Calculations on the aqueous-phase attack of the HF₂⁻ ion that cleaves the Si–N bond of SiF₃-NHSiH₃ (a cluster representing silicon nitride) (+1 explicit H2O, [etchant] = 1 M, associative route) with ωB97M-V/C-PCM//B3LYP-D4 (remark: this method missed its lab check; with so few waters the barrier may be far off; ωB97M-V's Si-N barriers are far below those from measured etch rates) yield a Gibbs energy barrier at 25 °C (largest rise from the reactants or any minimum reached first) of 36.7 kJ/mol and a log10 of the Eyring rate per bond in s⁻¹ (25 °C, 1 mol/L of etchant) of 6.4.